SrSnSe2 [Pmc21]; MACE-MPA-0 (machine-learned potential); bulk modulus B_0 34 GPa
CoPt3Ti3Al [No. 21]; MACE-MPA-0 (machine-learned potential); G_H 47.76 GPa; aggregate Young's modulus Y (VRH) 130.9 GPa; Poisson's ratio ν_H in the Hill approximation 0.371; longitudinal sound speed in the polycrystalline material 4.532 km s⁻¹; transverse acoustic velocity v_T in polycrystalline form 2.055 km s⁻¹; Debye temperature from elastic constants 280.0 K
Co6Sn5Al [No. 65], biaxial ε_∥ = +3.6%, (010) plane; MACE-MPA-0 (machine-learned potential); volume per atom 15.0 A^3/atom
Mg2ZrTaN4 [No. 10]; MGGAC; calculated band gap 0.00 eV
HfZrGa2 [No. 14]; PBEsol; configurational energy (I-4m2 ordering taken as zero) 0.112 meV per atom
CuAgSb2Se4 [No. 31], in the unit cell of CuAgSb2S4; B3LYP; calculated E_g (direct) 1.810 eV
PbSnCdSe3 [No. 107]; r2SCAN; formation energy per atom -0.57 eV per atom
ZrSeTe [No. 156]; MS2 (remark: doubtful: it includes the strain energy of another functional's geometry); energy per atom referenced to the P1 structure -5.95 meV per atom
ZnGa2SnO6 [No. 146]; MACE-MPA-0 (machine-learned potential); formation energy per atom -1.81 eV per atom
In3BSb4 [No. 38]; PBEsol; volume per atom 30.0 A^3/atom
MgTiBr6 [R-3]; HISS; bulk modulus B_0 24 GPa
CH5NO2 [No. 7], P = 1 GPa; HSE06+D3; calculated band gap 6.45 eV
CI5NS2 [No. 2]; PET-MAD-S 1.6+D3(BJ) (machine-learned potential) (remark: doubtful: it relaxed to a cell whose proportions differ from the given one's by over 8%); formation energy per atom 0.01 eV per atom
TiSOCl6 [No. 2], biaxial ε_∥ = -1%, (001) plane; r2SCAN+D3(BJ) (remark: doubtful); electron effective mass m* 3.00 m₀
TaNbAs2 [No. 44], biaxial ε_∥ = -1.2%, (001) plane; PET-OMat-S (machine-learned potential); volume per atom 17.5 A^3/atom
Cd2Mg6S5Te3 [No. 156], biaxial ε_∥ = -1%, (0001) plane; SevenNet-0 (machine-learned potential); strain energy 1.335 meV per atom; mean in-plane normal stress in the tension-positive convention -0.767 GPa